Calculated properties

[r2SCAN+D3(BJ)] CdMgAl3GaO8 [R3m] (remark: doubtful: it includes the strain energy of another functional's geometry): energy of mixing ΔE_mix (reference states: CdMgGa4O8 and CdMgAl4O8, both in space group F-43m) = 3.696 meV per atom